HfZrO4 (110) (space group I41/a), thickness t = 7.2 Å; DFT-LDA; electron affinity χ: 2.75 eV
Ge2N2O (010) (space group Cmc21), thickness t = 8.7 Å; PBE0@PBE; electron affinity χ: 3.97 eV